Calculated properties

- Ga3Al3PSb5 (Pmm2), neutral Sb vacancy (site 3 of 5), 24-atom cell, from the pure elements: WC (remark: doubtful: it includes the strain energy of another functional's geometry) E_form 2.60 eV
- hexagonal Y2Ni3Cu (P6_3/mmc), neutral v_Y, pure-element reservoirs, 36-atom supercell: PET-OMat-S (machine-learned potential) E_form 0.35 eV
- tetragonal ordered Sc0.625Al0.375N (P4mm), neutral Al_Sc (site 1 of 4), pure-element reservoirs, 32-atom supercell: SevenNet-l3i5 (machine-learned potential) E_form 2.01 eV
- trigonal Hf3S4Te2 (P3m1), neutral v_Hf (site 3 of 3), pure-element reservoirs, 36-atom supercell: r2SCAN (remark: doubtful: it includes the strain energy of another functional's geometry) E_form 4.76 eV
- trigonal HfTiPtS6 (P3m1), neutral Pt_i, pure-element reservoirs, 36-atom supercell: r²SCAN+D3(BJ) E_form 0.58 eV
- trigonal ZrSiC2 (P3m1), neutral v_Si, pure-element reservoirs, 36-atom supercell: HSE06 (remark: doubtful: it includes the strain energy of another functional's geometry) E_form 7.14 eV
- orthorhombic RhCo6Ni2Al3 (Fmmm), neutral Rh_Co (next to 4 Al, 4 Co, 2 Ni and 2 Rh), pure-element reservoirs, 36-atom supercell: r2SCAN (remark: doubtful: the cells may differ in a second way, such as a distortion that only some of them made, so their differences needn't come from the stated change) E_form -0.63 eV
- orthorhombic La2Ir3ZnGe4 (C222), neutral v_Ge (site 1 of 3), pure-element reservoirs, 30-atom supercell: HSE06 (remark: doubtful: it includes the strain energy of another functional's geometry) E_form 2.16 eV
- CsCuC2 (P42/mmc), neutral Cu vacancy, 32-atom cell, from the pure elements: LDA (remark: doubtful: it includes the strain energy of another functional's geometry) E_form 3.59 eV
- monoclinic ordered Mg0.25Cd0.25Zn0.5O (P2/m), neutral Cd_Mg, pure-element reservoirs, 32-atom supercell: r²SCAN-L (remark: doubtful: it includes the strain energy of another functional's geometry) E_form 3.30 eV
- monoclinic Y6GaAs2Se3 (C2/m), neutral C_i, pure-element reservoirs, 36-atom supercell: HSE06 (remark: doubtful: it includes the strain energy of another functional's geometry) E_form 1.23 eV
- Nb2CSSe, neutral Se vacancy in a sheet, 35-atom cell, from the pure elements: PET-OMAD-S (machine-learned potential) E_form 1.48 eV
- LiZrPtGa (F-43m), neutral Ga-on-Zr antisite, 32-atom cell, from the pure elements: PBEsol E_form 1.82 eV
- tetragonal MgSc3Pd12 (P4/mmm), neutral v_Pd (site 5 of 5), pure-element reservoirs, 32-atom supercell: r²SCAN+D3(BJ) E_form 1.65 eV
- monoclinic TaSn3SSe7 (Pm), neutral v_Se (site 3 of 7), pure-element reservoirs, 24-atom supercell: HSE06+D3(BJ) (remark: doubtful: it includes the strain energy of another functional's geometry) E_form 2.13 eV
- hexagonal AgCu6In (P-6m2), neutral v_Cu (site 2 of 2), pure-element reservoirs, 24-atom supercell: HSE06 (remark: doubtful: it includes the strain energy of another functional's geometry) E_form 0.71 eV
- monoclinic Y3Ni8Ag (Cm), neutral v_Y (next to 1 Ag, 12 Ni and 3 Y), pure-element reservoirs, 36-atom supercell: r2SCAN E_form 2.24 eV
- rhombohedral AgGaTe2 (R3m), neutral v_Te (next to 1 Ag and 3 Ga), pure-element reservoirs, 28-atom supercell: HSE06 (remark: doubtful: it includes the strain energy of another functional's geometry) E_form 3.24 eV
- trigonal TaPtSSe3 (P3m1), neutral Se_S, pure-element reservoirs, 24-atom supercell: rev-vdW-DF2 (remark: doubtful: it includes the strain energy of another functional's geometry) E_form 0.58 eV
- La2Sc2Ge2N (I4/mmm), neutral Sc vacancy, 35-atom cell, from the pure elements: BLYP (remark: doubtful: it includes the strain energy of another functional's geometry) E_form 2.11 eV
- monoclinic Au7CuIn2Sb2 (C2/m), neutral Cu_i, pure-element reservoirs, 24-atom supercell: PET-MAD-S 1.6 (machine-learned potential) (remark: doubtful: the cells may differ in a second way, such as a distortion that only some of them made, so their differences needn't come from the stated change) E_form 0.79 eV
- orthorhombic ZrNbSb (Pnma), neutral v_Zr, pure-element reservoirs, 24-atom supercell: HSE06 (remark: doubtful: it includes the strain energy of another functional's geometry) E_form 2.58 eV
- orthorhombic Ti3AgCu4 (Pmm2), neutral v_Ag, pure-element reservoirs, 32-atom supercell: r2SCAN E_form 1.02 eV
- monoclinic ordered W0.25Mo0.75Se1.25Te0.75 (Pm), neutral v_Se (site 3 of 5), pure-element reservoirs, 24-atom supercell: PET-OMat-S (machine-learned potential) (remark: doubtful: it includes the strain energy of another functional's geometry) E_form 2.99 eV
- hexagonal Y8Ru (P-62m), neutral B_i, in the yttrium-rich limit, using a cell of 27 atoms: SCAN+rVV10 (remark: doubtful: it includes the strain energy of another functional's geometry) E_form 0.14 eV
- monoclinic Ga6NAs4Sb (Cm), neutral H_i, pure-element reservoirs, 36-atom supercell: vdW-DF3-opt2 (remark: doubtful: it includes the strain energy of another functional's geometry) E_form -0.26 eV
- tetragonal Ti2CoAl2 (I4mm), neutral v_Al (12-fold site), pure-element reservoirs, 25-atom supercell: PET-OMat-S (machine-learned potential) E_form 2.50 eV
- trigonal Rh2Pt (P-3m1), neutral v_Pt, in the platinum-rich limit, using a cell of 27 atoms: optB88-vdW (remark: doubtful: it includes the strain energy of another functional's geometry) E_form 0.93 eV
- tetragonal La2Ni4AuSb3 (P-4m2), neutral v_La, pure-element reservoirs, 30-atom supercell: vdW-DF2 (remark: doubtful: it includes the strain energy of another functional's geometry) E_form 2.73 eV
- orthorhombic ordered Ba0.5Sr0.5Ga2O4 (Imm2), neutral v_O (site 1 of 3), pure-element reservoirs, 28-atom supercell: HSE06 (remark: doubtful: it includes the strain energy of another functional's geometry) E_form 4.12 eV
- tetragonal VWCr2 (P4/mmm), neutral vanadium antisite on the W site, pure-element reservoirs, 32-atom supercell: r²SCAN+SOC E_form -0.16 eV
- monoclinic HfTa4VC4 (P2/m), neutral C_i, pure-element reservoirs, 30-atom supercell: MACE-MPA-0 (machine-learned potential) E_form -0.20 eV